DFT results

We ran DFT (r2SCAN) on rock-salt yttrium monoselenide and found that its DOS within ~0.2 eV of EF is 0.492 states/eV per atom, its average vF is 8.552 10⁵ m/s, its Voigt–Reuss–Hill shear modulus is 35.20 GPa, its polycrystalline Young's modulus (Hill) is 92.78 GPa, its single-crystal elastic constant C11 is 204.9 GPa and its single-crystal elastic constant C12 is 24.88 GPa.